{"compound": "vanadium niobium carbide (VNbC₂)", "space_group": "P6̄m2", "system": "P = 15 GPa", "method": "WC", "total magnetic moment per atom [μ_B/atom]": 0.12}
{"compound": "intermetallic CoNi₇Al₈", "space_group": "Pmmm", "method": "BLYP", "total magnetic moment per atom [μ_B/atom]": 0.03}
{"compound": "intermetallic Fe₂Co₄InAl", "space_group": "R3̄m", "system": "under biaxial strain of +3.6% in the (0001) plane, other dimensions fixed", "method": "r²SCAN+rVV10", "total magnetic moment per atom [μ_B/atom]": 1.35}
{"compound": "GeCrTe₃", "system": "2D sheet, in-plane ε_xx = ε_yy = +1.2%", "method": "revPBE", "total magnetic moment per atom [μ_B/atom]": 0.60}
{"compound": "bismuth chromite", "space_group": "R32", "lab value": "BiCrO3 (C2/c): saturation moment per atom 0.01 μB (in a saturating field, approximate weak net moment of antiferromagnet, below 120 K)", "method": "PBE0", "total magnetic moment per atom [μ_B/atom]": 0.60}
{"compound": "Fe2Ni", "space_group": "P-3m1", "system": "-2.4% biaxial strain in the (0001) plane", "method": "LDA", "total magnetic moment per atom [μ_B/atom]": 1.97}
{"compound": "intermetallic TbAg₂Ga", "space_group": "Fm3̄m", "method": "LAK", "total magnetic moment per atom [μ_B/atom]": 1.51}
{"compound": "Co2SiO4", "space_group": "Fd-3m", "system": "+3% biaxial strain in the (001) plane", "method": "AM05+U", "total magnetic moment per atom [μ_B/atom]": 0.86}
{"compound": "zirconium vanadium sulfide (ZrVS₄)", "system": "2D sheet", "method": "PBE", "total magnetic moment per atom [μ_B/atom]": 0.16}
{"compound": "KFeF3", "space_group": "P4/mmm", "method": "LDA", "total magnetic moment per atom [μ_B/atom]": 0.00}
{"compound": "strontium cobalt zinc fluoride (Sr₂CoZn₂F₁₀)", "space_group": "C2/m", "method": "r2SCAN", "total magnetic moment per atom [μ_B/atom]": 0.00}
{"compound": "vanadium tin sulfide (VSn₂S₆)", "space_group": "P3̄m1", "system": "ε_[0001] = +3%, uniaxial", "method": "rev-vdW-DF2", "total magnetic moment per atom [μ_B/atom]": 0.11}
{"compound": "intermetallic Ni₄Cu₃Al₁₁", "space_group": "Amm2", "method": "PBE", "total magnetic moment per atom [μ_B/atom]": 0.00}
{"compound": "intermetallic Fe₃Co₂Mn", "space_group": "P4/mmm", "method": "PBEsol", "total magnetic moment per atom [μ_B/atom]": 2.07}
{"compound": "intermetallic AgCo₃InBi", "space_group": "P6̄m2", "method": "PBE", "total magnetic moment per atom [μ_B/atom]": 0.59}
{"compound": "zirconium vanadium tungsten telluride (Zr₂VWTe₈)", "system": "2D sheet", "method": "PBEsol", "remark": "not the ground state; doubtful", "total magnetic moment per atom [μ_B/atom]": 0.16}
{"compound": "intermetallic AlCoPtNi", "space_group": "Pmmm", "method": "LDA", "total magnetic moment per atom [μ_B/atom]": 0.39}
{"compound": "intermetallic GdCo₈Zn₃", "space_group": "R3m", "method": "PBE+U", "total magnetic moment per atom [μ_B/atom]": 0.36}
{"compound": "nickel manganese germanide (Ni₂MnGe)", "space_group": "Fm3̄m", "system": "at the lattice parameters of Ni₂MnSn", "method": "PBE", "total magnetic moment per atom [μ_B/atom]": 1.06}
{"compound": "tungsten molybdenum rhenium sulfide (WMo₂ReS₈)", "space_group": "P3m1", "system": "biaxially strained by +1.2% in the (0001) plane", "method": "PBE+D3(BJ)", "total magnetic moment per atom [μ_B/atom]": 0.04}
{"compound": "ordered MnS₀.₅Se₀.₅", "space_group": "C222", "method": "TPSS", "total magnetic moment per atom [μ_B/atom]": 0.00}
{"compound": "cesium copper chromium fluoride (CsCuCrF₆)", "space_group": "C2/c", "method": "PBE+U", "total magnetic moment per atom [μ_B/atom]": 0.00}
{"compound": "Cr2MnSbO6", "space_group": "R3", "method": "r2SCAN", "total magnetic moment per atom [μ_B/atom]": 1.00}
{"compound": "KEuHfCrO6", "space_group": "F-43m", "method": "HSE06", "total magnetic moment per atom [μ_B/atom]": 0.80}